First-principles data

We ran detailed balance with unit sticking on r2SCAN+rVV10//rev-vdW-DF2 on AlClF2 adsorbed on Al/Ru-terminated RuAl(110) (remark: the same calculation in rev-vdW-DF2 missed its lab check on binding energies; some starts fell apart, so it may be short-lived; the slab's lower magnetic state isn't used) and found that its base-10 logarithm of the desorption rate constant in s⁻¹ at 200 °C is -6.5, its base-10 logarithm of the desorption rate constant in s⁻¹ at 300 °C is -2.5 and its base-10 logarithm of the desorption rate constant in s⁻¹ at 400 °C is 0.3.